Calculated properties

Crystal  Symmetry  System  Theory  Remark  Result  lab value
Ca3MgIn  Cmcm, No. 63  -  PET-OMAD-S (machine-learned potential)  without LO-TO splitting  highest zone-center phonon frequency 205 cm⁻¹  -
V3MoRu12  Imm2, No. 44  -  GGA-PBEsol  -  bulk modulus 307 GPa  -
(11-20) YScCu2Ga2 surface  P-3m1, No. 164  film 8.5 angstroms in thickness  optB88-vdW  -  density of states within about 0.2 eV of the Fermi level 0.777 states/eV per atom  -
CaYCu2Ga4  Amm2, No. 38  -  GGA-PBEsol  -  volume 17.3 Å³ per atom  -
spinel Ni2GeO4  -  bromine dopant on an oxygen site (Br(O)), 1 in every 16 substituted  r²SCAN+rVV10  -  net spin moment of the cell 15 μB; largest spin moment on one atom 1.667 μB  -
MgCeSn2  I-42m, No. 121  -  MACE-MPA-0 (machine-learned potential)  -  bulk modulus 52 GPa  -
ZnCo2O4  I41/amd, No. 141  nickel dopant on a cobalt site (Ni(Co)), 1 in every 8 substituted  HSE  doubtful: it includes the strain energy of another functional's geometry  substitution energy 1.19 eV  -
wurtzite-stannite Cu2ZnGeS4  -  silver dopant on a copper site (Ag(Cu)), 1 in every 8 substituted  DD-RSH-CAM  -  calculated widest gap near the Fermi level 2.231 eV; calculated gap between filled and empty levels 2.231 eV  undoped Cu2ZnGeS4 (wurtz-stannite, Pmn21): band gap = 2.25 eV (direct)
CaNb2Ir2  I4/mmm, No. 139  tantalum dopant on a niobium site (Ta(Nb)), 1 in every 10 substituted  HSE  -  substitution energy -0.15 eV  -
(100) CoAlGe surface  P4/nmm, No. 129  film 7.8 angstroms in thickness  DFT-LDA  doubtful: it includes the strain energy of another functional's geometry  surface energy 1.68 J/m²  -
(11-20) SrPtPdO6 surface  P312, No. 149  film 10.4 angstroms in thickness  mBEEF  -  density of states within about 0.2 eV of the Fermi level 0.895 states/eV per atom  -
(110) Mn2IrAl surface  F-43m, No. 216  film 6.2 angstroms in thickness  DFT-LDA  doubtful: it includes the strain energy of another functional's geometry  surface energy 2.45 J/m²  -
LaYInGa  P4mm, No. 99  -  GGA-PBEsol  -  elastic constant C13 53.29 GPa; elastic constant C33 81.13 GPa; elastic constant C44 45.86 GPa; Poisson's ratio (Hill average) 0.299; longitudinal speed of sound in a polycrystal 3.863 km/s; transverse speed of sound in a polycrystal 2.070 km/s  -
(110) Sr2CaBN3 surface  P4/mmm, No. 123  film 10.4 angstroms in thickness  rev-vdW-DF2  -  electron affinity 1.86 eV  -
(110) VMnCoSi surface  F-43m, No. 216  film 5.9 angstroms in thickness  vdW-DF  doubtful: it includes the strain energy of another functional's geometry  surface energy 2.07 J/m²  -
RaPdO3  P63mc  Co substituting for Pd, 1 in 6  GGA-PBEsol  doubtful  substitution energy -1.45 eV  -
V2TaMoS8  Pmm2, No. 25  -  HSE06+D3(BJ)  -  density of states within about 0.4 eV of the Fermi level 0.155 states/eV per atom; spin polarisation near the Fermi level -1.38 %; largest spin moment on one atom 1.051 μB  -
Y5S7  C2/m, No. 12  selenium dopant on a sulfur site (Se(S)) (site 2 of 4), 1 in every 21 substituted  r²SCAN  -  substitution energy 0.55 eV  -
Nb5In  P4/mmm, No. 123  neutral niobium vacancy (V(Nb)) (next to 14 Nb), cell size N_atoms = 24  r²SCAN+D3(BJ)-ATM  -  density of states within about 0.4 eV of the Fermi level 0.887 states/eV per atom  -
Al3P2As  P21, No. 4  carbon dopant on a phosphorus site (C(P)) (site 2 of 2), 1 in every 16 substituted  SOGGA11  doubtful: it includes the strain energy of another functional's geometry  substitution energy 2.00 eV  -
Ta3MoN2  P3m1  P substituting for N (next to 6 Ta), 1 in 8  r²SCAN  doubtful: the cell may not be fully relaxed  density of states within about 0.4 eV of the Fermi level 0.540 states/eV per atom  -
KTiS2  R3m  (11-20) surface, 3.5 Å film  r²SCAN  -  work function 3.03 eV  -
NbPtSi  Pnma  (010) surface, 9.5 Å film  DFT-LDA  -  density of states within about 0.2 eV of the Fermi level 0.764 states/eV per atom  -
TaSn2  P6222  (11-20) surface, 11.6 Å film  GGA-PBEsol  -  work function 4.23 eV  -
MnO  R-3m, No. 166  neutral oxygen vacancy (V(O)), (0001)-oriented, in-plane biaxial strain of -3.6%, supercell size 28 atoms  AM05+U  -  net spin moment of the cell 0.000 μB; largest spin moment on one atom 4.590 μB  -
Sn3Cl8  P21/c, No. 14  -  rVV10  -  volume 27.4 Å³ per atom  -
SiSe2  P-4m2, No. 115  two-dimensional crystal, 2L  SCAN+rVV10  -  hole mass (harmonic mean over directions) 0.523 m_e  -
Ga3AlP2Sb2  Pm  Mg substituting for Ga (site 3 of 3), 1 in 12  r²SCAN  -  calculated widest gap near the Fermi level 0.379 eV; calculated gap between filled and empty levels 0.000 eV  -
MnCo4In  F-43m, No. 216  neutral indium vacancy (V(In)), cell size N_atoms = 24  vdW-DF-cx  doubtful  net spin moment of the cell 38.58 μB  -
Sc5Pd4Al  -  film with its surfaces parallel to the (101) planes, ~10 Å slab cut parallel to the {510} planes of the cubic parent structure  HSE  -  density of states within about 0.2 eV of the Fermi level 0.517 states/eV per atom  -
Ba2SiTe4  P21/m, No. 11  lanthanum dopant on a barium site (La(Ba)) (site 2 of 2), 1 in every 8 substituted  r²SCAN+SOC  -  substitution energy 1.18 eV  -
B3N2P  C222, No. 21  -  PBEsol+D3  -  calculated widest gap near the Fermi level 1.328 eV; calculated gap between filled and empty levels 1.328 eV  -